{"formula": "copper cadmium aluminum selenide (CuCd2AlSe4)", "sg": "I-42m", "xc": "r2SCAN+rVV10", "net magnetization [μB/atom]": 0.00}
{"formula": "rubidium bismuth double molybdate (RbBiMo2O8)", "sg": "P-3m1", "xc": "DFT-r2SCAN", "net magnetization [μB/atom]": 0.00}
{"formula": "TiZrPbCaO6", "sg": "P2_1", "xc": "r2SCANh", "net magnetization [μB/atom]": 0.00}
{"formula": "manganese cobalt bismuth antimonide (Mn7CoBi4Sb4)", "sg": "C2/m", "xc": "DFT-r2SCAN", "net magnetization [μB/atom]": 1.74}
{"formula": "Co4Ni4Cu", "sg": "I4/mmm", "xc": "DFT-r2SCAN", "net magnetization [μB/atom]": 1.13}
{"formula": "silver bismuth telluride (AgBi5Te2)", "sg": "R-3m", "xc": "r2SCAN+rVV10", "net magnetization [μB/atom]": 0.00}
{"formula": "intermetallic Zr4Mo", "sg": "P-1", "xc": "DFT-r2SCAN", "net magnetization [μB/atom]": 0.00}
{"formula": "indium aluminum fluoride (InAlF4)", "sg": "Pnma", "xc": "DFT-r2SCAN", "net magnetization [μB/atom]": 0.00}
{"formula": "boron monosulfide (BS)", "sg": "P-3m1", "xc": "optB86b-vdW", "net magnetization [μB/atom]": 0.00}
{"formula": "Ca2HgSn", "sg": "Fm-3m", "xc": "DFT-r2SCAN", "net magnetization [μB/atom]": 0.00}
{"formula": "Tc2NbHf4ScO", "sg": "P4/mmm", "xc": "DFT-r2SCAN", "net magnetization [μB/atom]": 0.00}
{"formula": "ZrMg2Dy4GeO12", "sg": "P-1", "xc": "DFT-r2SCAN", "remark": "4f moments left out", "net magnetization [μB/atom]": 0.00}